* adsorbate-free Au(111) surface, ordered monolayer of the carboxylic acid C12H22O2 (R-COOH → RCOO* + ½ H2, R = undec-10-enyl), 5.49 molecules per nm², 2 per cell: optB88-vdW on rev-vdW-DF2 geometries (remark: this kind of calculation missed its lab check; such changes were mostly too negative; noisy by about 0.05 eV; without the herringbone reconstruction) overlayer-induced change in work function ΔW -0.61 eV
* bare RuAl(110) surface, ordered monolayer of the carboxylic acid C12H24O2 (R-COOH → RCOO* + ½ H2, R = undecyl), 3.99 molecules per nm², 1 per cell: optB88-vdW on rev-vdW-DF2 geometries (remark: this kind of calculation missed its lab check; r2SCAN+rVV10's magnetism here may be an artefact; such changes were mostly too negative; noisy by about 0.05 eV) overlayer-induced change in work function ΔW -0.98 eV
* bare rutile SnO2(110), ordered monolayer of the carboxylic acid C19H38O2 (R-COOH → RCOO* + H*, R = octadecyl, H* on a surface anion), 2.33 molecules per nm², 1 per cell: r2SCAN+rVV10 on rev-vdW-DF2 geometries (remark: this kind of calculation missed its lab check; sensitive to the slab's thickness; such changes were mostly too negative) ΔWF upon coating (vacuum-level offset, band bending not included) -2.00 eV
* bare Rh(111), ordered monolayer of the thiol C11H24OS (R-SH → RS* + ½ H2, R = 11-hydroxyundecyl), 5.36 molecules per nm², 1 per cell: optB88-vdW on rev-vdW-DF2 geometries (remark: this kind of calculation missed its lab check; such changes were mostly too negative; noisy by about 0.05 eV) overlayer-induced change in work function ΔW -2.21 eV
* adsorbate-free Al(111) surface, ordered monolayer of the sulfonic acid C18H38O3S (R-SO3H → RSO3* + ½ H2, R = octadecyl), 3.63 molecules per nm², 1 per cell: rev-vdW-DF2 (remark: this kind of calculation missed its lab check; such changes were mostly too negative; a thicker slab binds a little more weakly) overlayer-induced change in work function ΔW -0.28 eV
* bare GaN(10-10) surface, ordered monolayer of the thiol C11H25NS (R-SH → RS* + H*, R = 11-aminoundecyl, H* on a surface anion), 3.04 molecules per nm², 1 per cell: BEEF-vdW on rev-vdW-DF2 geometries (remark: this kind of calculation missed its lab check; such changes were mostly too negative) ΔWF upon coating (vacuum-level offset, band bending not included) -0.86 eV
* adsorbate-free Pt(111) surface, ordered monolayer of the phosphonic acid C4H11O3P (R-PO(OH)2 → RPO3* + H2, R = butyl), 3.75 molecules per nm², 1 per cell: rev-vdW-DF2 (remark: this kind of calculation missed its lab check; such changes were mostly too negative) overlayer-induced change in work function ΔW -1.43 eV
* bare AlN(10-10) surface, ordered monolayer of the carboxylic acid C5H10O2 (R-COOH → RCOO* + H*, R = butyl, H* on a surface anion), 3.24 molecules per nm², 1 per cell: rev-vdW-DF2 (remark: this kind of calculation missed its lab check; such changes were mostly too negative) ΔWF upon coating (vacuum-level offset, band bending not included) -1.50 eV
* bare tetragonal SrTiO3(001), TiO2-ended, ordered monolayer of the sulfonic acid C18H38O3S (R-SO3H → RSO3* + H*, R = octadecyl, H* on a surface anion), 4.95 molecules per nm², 3 per cell: optB88-vdW on rev-vdW-DF2 geometries (remark: this kind of calculation missed its lab check; such changes were mostly too negative) ΔWF upon coating (vacuum-level offset, band bending not included) -0.41 eV